Simulation summary

| Formula | Symmetry | Case | Method | Seebeck coefficient α at 600 K for 10¹⁹ cm⁻³ electron doping with relaxation time τ ∝ 1/DOS [uV/K] | S (p = 10¹⁹ cm⁻³, T = 600 K, 1/τ ∝ DOS) [uV/K] |
|---|---|---|---|---|---|
| NiMgLa2O6 | R-3 | temperature: 600, bands: hse06, doping: 19 | Boltzmann transport with scattering in proportion to the density of states (r2SCAN's bands fitted to HSE06's, with spin-orbit coupling) | -440 | 421 |